## Fe2O2(TeO3) (P21/c)
r2SCAN+U results
energy offset ΔE to the next same-spin valence band: 0.00 eV

## BaAgCmSe₃ (Cmcm)
r2SCAN+rVV10 results
energy offset ΔE to the next same-spin valence band: 0.00 eV

## F₇Fr₃Ni₂ (I4/mmm)
r2SCAN+U results
energy offset ΔE to the next same-spin valence band: 0.00 eV

## BaEu₂I₆ (P3̄1m)
r2SCAN+rVV10 results
energy offset ΔE to the next same-spin valence band: 0.00 eV
splitting between the highest spin-up and highest spin-down valence states: 2.69 eV

## weberite-type Ag₂F₇InNi
r2SCAN+U results
energy offset ΔE to the next same-spin valence band: 0.00 eV

## Rb3CeSc2Se6 (C2/m)
r2SCAN+rVV10 results
energy offset ΔE to the next same-spin valence band: 1.43 eV
splitting between the highest spin-up and highest spin-down valence states: 1.39 eV

## CoIn₂O₆Sn (R3)
r2SCAN+U results
energy offset ΔE to the next same-spin valence band: 0.04 eV

## AgCeO₁₂P₄ (P2₁/c)
r2SCAN+U results
energy offset ΔE to the next same-spin valence band: 0.00 eV
splitting between the highest spin-up and highest spin-down valence states: 1.72 eV

## Li2CuMgF6 (P1)
r2SCAN meta-GGA results
energy offset ΔE to the next same-spin valence band: 0.97 eV
splitting between the highest spin-up and highest spin-down valence states: 0.79 eV

## Cs2NaNiF6 (C2/m)
r2SCAN+U results
energy offset ΔE to the next same-spin valence band: 0.21 eV
splitting between the highest spin-up and highest spin-down valence states: 0.81 eV

## C8H7CoN3OS2 (P-1)
r2SCAN+rVV10 results
energy offset ΔE to the next same-spin valence band: 0.06 eV

## Cl₇Mn₂Rb₃ (I4/mmm)
r2SCAN+U+rVV10 results
energy offset ΔE to the next same-spin valence band: 0.00 eV

## Ba₄InTe₅ (I4)
r2SCAN+rVV10 results
energy offset ΔE to the next same-spin valence band: 0.68 eV

## I₆TiZr (C2/m)
r2SCAN+U+rVV10 results
energy offset ΔE to the next same-spin valence band: 0.04 eV

## BaCo2S3 (Cmcm)
r2SCAN meta-GGA results
energy offset ΔE to the next same-spin valence band: 0.00 eV

## Li₄Np₃S₈ (R3̄m)
r2SCAN meta-GGA results
energy offset ΔE to the next same-spin valence band: 0.00 eV